Computed values

According to r²SCAN, Hf2InB2 (space group Cmmm) has an average imaginary part of the interband relative permittivity (800–2500 nm) of 19.

According to r²SCAN, Ag4Ga2Mg3 (space group C2/m, #12) has a K0 of 72 GPa.

According to r²SCAN+rVV10, AsO3Tl (space group R-3, #148) has a me* in the ab plane of 0.64 mₑ and an electron effective mass along c of 3.9 mₑ.

According to r²SCAN, Ag6InZn2 (space group C2/c, #15) has a 4d orbital population per Ag atom (occupied states) of 9.8, a mean energy of the filled silver 4d states measured from the Fermi level of -5.20 eV, a 3d orbital population per Zn atom (occupied states) of 10, a mean energy of the filled zinc 3d states measured from the Fermi level of -7.78 eV, a 5s orbital population per In atom (occupied states) of 1.4 and a mean energy of the filled indium 5s states measured from the Fermi level of -5.91 eV.